orthorhombic MoNb₂TaC₄ (Pmm2, no. 25) by PBEsol => atomic volume 11 Å³/atom
Sr3N2 (R-3c) by r2SCAN => atomic volume 23 Å³/atom
hexagonal MgZnO₂ (P6̄m2, no. 187), P = 4.5 GPa by rigid-ion Morse (force field) => atomic volume 11 Å³/atom
orthorhombic Si₄GeSn₃ (Cmm2, no. 35), +4.5% biaxial strain parallel to (001) by GFN1-xTB (tight binding) => atomic volume 26 Å³/atom
tetragonal MgMnCo₄Au₂N₂ (I4/mmm, no. 139) by HISS => atomic volume 13 Å³/atom
MgPb2SnS4 (P2/m) by LC-ωPBE => atomic volume 24 Å³/atom
2H-tin(IV) sulfide (P3̄m1, no. 164) by r²SCAN+rVV10 => atomic volume 23 Å³/atom
BaPbTi2O6 (Pmm2) by PET-OMat-S (machine-learned potential) (remark: doubtful: it relaxed to a cell whose proportions differ from the given one's by over 8%) => atomic volume 14 Å³/atom
orthorhombic YTaN₂O (Pmc2₁, no. 26) by HSE06 => atomic volume 13 Å³/atom
CuPt3 (P4/mmm) by r²SCAN+SOC => atomic volume 14 Å³/atom
trigonal Mg₂Zn₂S₃Te (P3m1, no. 156), P = 2 GPa by HSE06 => atomic volume 23 Å³/atom
rhombohedral thallium niobate (TlNbO₃) (R3m, no. 160) by r2SCAN => atomic volume 14 Å³/atom